Computed values

When the (100) surface plane of Mg4 Sc1 Se5 (I4/mmm, #139) (slab thickness = 7.7 Å) is calculated with PET-MAD-S 1.6 (machine-learned potential), the surface energy σ is 0.84 J m⁻².